## normal C–C bond with one extra Cl close to the SiO$_2$/4H-SiC interface on the polar faces (model 4), at a depth of 1.1 Å in 4H-SiC, measured from interface 1 between its Si face (0001) and SiO$_2$
HISS results
remark: one site in one model; the defect moves or rebonds away from this site; the passivant doesn't stay bonded at the defect; not checked against measurements
detachment energy of chlorine as a free atom, with the charge state staying at +1: 2.21 eV
Cl binding energy E$_b$ (vs. free atom, positive = bound, E$_F$ at the 4H-SiC VBM): 0.98 eV

## O vacancy with added Cl near the interface of amorphous HfO$_2$ on monolayer WSe$_2$, at a depth of 2.0 Å in amorphous HfO$_2$ from interface 1
r²SCAN+rVV10 results
remark: one site in one model; not checked against measurements
detachment energy of chlorine as a free atom, with the charge state staying at +1: 5.69 eV

## S vacancy with added Cl near the interface of amorphous HfO$_2$ on monolayer WS$_2$, distance to interface 1 = 1.5 Å, in 1L-WS$_2$
HSE06+D3(BJ) results
remark: one site in one model; includes a wider rearrangement of the stack; not checked against measurements
detachment energy of chlorine as a free atom, with the charge state staying at 0: 3.34 eV